{"compound": "SrMgSe2", "space_group": "R-3m", "system": "-2.25% biaxial strain in the (0001) plane", "method": "HSE06@PBE", "computed energy band gap [eV]": 3.20}
{"compound": "Ga3PAs2", "space_group": "Cm", "system": "Imm2 order", "method": "HSE06@PBE", "computed energy band gap [eV]": 1.71}